Simulation summary

Crystal  Symmetry  Theory  Remark  Energy of mixing from Pd2SnGe and Pd2PbGe in the Pmn21 structure [meV/atom]
Pd$_4$SnPbGe$_2$  Cc, no. 9  GGA-PBE  doubtful: it includes the strain energy of another functional's geometry  2.614